First-principles data

Co2Fe8Ge (No. 12) was studied in r²SCAN, where its n(Fe 3d) per atom summed over filled states equals 6.8, its E_F-referenced center of mass of the occupied Fe 3d partial DOS equals -2.66 eV, its n(Co 3d) per atom summed over filled states equals 7.7, its E_F-referenced center of mass of the occupied Co 3d partial DOS equals -2.89 eV, its n(Ge 4s) per atom summed over filled states equals 1.5 and its E_F-referenced center of mass of the occupied Ge 4s partial DOS equals -9.78 eV.

Within r²SCAN, As3S2Sc6Te (No. 12) (remark: metallic, and in good metals electrons carry most of the heat) is found to have a bulk modulus divided by modulus of rigidity of 1.48, a longitudinal wave speed c_L of 5.98 km s⁻¹, a transverse speed of sound of 3.57 km s⁻¹, a v_m of 3.95 km s⁻¹, a θ_D of 430 K and a κ_L,min of 0.98 W m⁻¹ K⁻¹.

Within r2SCAN+U+rVV10 shifted to the HSE06 gap, bismuth manganese oxynitrate (No. 149) is found to have a refractive index extrapolated to infinite wavelength of 2.40, a high-frequency relative permittivity of 5.78, an index of refraction at 589 nm of 2.57, a static electronic birefringence of 0.137, a birefringence value (Δn) at λ = 589 nm of 0.152 and an absorption threshold for vertical transitions at α = 1 μm⁻¹ of 2.63 eV.

Ir4O15Sr7 (No. 4) was studied in r²SCAN, where its n(Ir 5d) per atom summed over filled states equals 6.7, its Ir 5d-band center vs. VBM (occupied states) equals -3.85 eV, its n(O 2p) per atom summed over filled states equals 5.1 and its O 2p-band center vs. VBM (occupied states) equals -3.66 eV.